Simulation summary

When H/GaN(0001) (top Ga atoms 3/4 NH₂, 1/4 NH₃) (surface concentration 0.95E14 cm-2) is calculated with r2SCAN+rVV10 (remark: a self-trapped state could be lower; the gap nearly closes, so it's sensitive to the cell and method; the slab has an unscreened polarization field), the d_min(H_ads-N_surf) is 1.05 Å.